The band of the twist of SiH2 bonded to C and Ge (mixed with the rock of CH3 bonded to Si; one mode per cell) at the reacting site after the step SiH3CH3(g) → SiH2CH3* + H* (at neighbouring atoms of two dimers in one row (bare Ge and bare Ge)) on clean Si(001)-(2×1) surface (lateral cell size 2.4 nm²) was studied in DFT (PBEsol) (remark: not checked against measurements; the product may have lower forms), where its IR intensity per cell with the field normal to the surface equals 0.0 km/mol.
Within DFT (PBEsol), the band of the antisymmetric C-H stretch of CH2 bonded to C and Si (mixed with the antisymmetric C-H stretch of CH2 bonded to two C; one mode per cell) at the reacting site after the step O-H* + Si(nPr)(OMe)3 → O-Si(nPr)(OMe)2* + MeOH on amorphous SiO2 with 4.1 OH/nm² (lateral cell size 1.5 nm²) (remark: not checked against measurements; one small patch, and a learned potential made the glass; the product may have lower forms) is found to have an IR intensity per cell with the field normal to the surface of 0.5 km/mol.
Within DFT (PBEsol), the band of the antisymmetric Mo-F stretch of F bonded to Mo (2 modes per cell) at the reacting site after the step N-MoF5* + N2H4 → N-MoF4(NHNH2)* + HF (earlier: MoF6 binds at N-H and loses F as HF; one surface proton had also moved) on β-Si3N4(0001) with surface densities of 6.0 nm⁻² for NH2 and 6.0 nm⁻² for NH (lateral cell size 1.5 nm²) (remark: not checked against measurements; the product may have lower forms; less sure, as it couples to atoms that were held; rough, from few k-points) is found to have a per-cell infrared absorption intensity summed over x and y in the surface plane of 380 km/mol.
The band of the rock of CH3 bonded to Si (mixed with the antisymmetric Si-C stretch of CH3 bonded to Si; the 2nd highest in wavenumber of 3 such; 2 modes per cell) at the reacting site after the step O-H* + SiMe3(NMe2) → O-SiMe3* + HNMe2 on hydroxylated (-111) face of monoclinic-phase HfO2 with singly coordinated OH at 2.3 nm⁻² and bridging OH at 2.3 nm⁻² (lateral cell size 1.3 nm²) was studied in DFT (PBEsol) (remark: not checked against measurements; the product may have lower forms), where its IR intensity per cell with the field normal to the surface equals 2.2 km/mol.
Within r2SCAN+rVV10, the band of the Zn-O stretch of OH bonded to Zn (mixed with the torsion of OH bonded to Zn; 4 modes per cell) on hydroxylated wurtzite ZnO(10-10), with 3.0 terminal OH, 3.0 bridging OH and 3.0 H2O per nm² (1.3 nm² cell) (remark: not checked against measurements) is found to have an IR intensity per cell with the field normal to the surface of 45 km/mol.
Within rev-vdW-DF2, the band of the antisymmetric Mo-F stretch of F bonded to Mo (4 modes per cell) at the reacting site before the step O-MoF5* + H2O → O-MoF4(OH)* + HF (earlier: MoF6 binds at O-H and loses F as HF) on hydroxylated α-Al2O3(0001) (15.3 bridging OH/nm²) (lateral cell size 1.4 nm²) (remark: not checked against measurements; less sure, as it couples to atoms that were held) is found to have an IR intensity per cell with the field normal to the surface of 31 km/mol.
Within rev-vdW-DF2, the band of the Ge-H stretch of GeH bonded to Ge and two Si (one mode per cell) at the reacting site after the step Si-H* + HfCl4 → Si-HfCl3* + HCl on dimerized 2×1 (100) surface of Si0.5Ge0.5 with one hydrogen atom chemisorbed on each dimer atom (lateral cell size 1.2 nm²) (remark: not checked against measurements; one random arrangement of the alloy; the product may have lower forms) is found to have an IR intensity per cell with the field normal to the surface of 12 km/mol.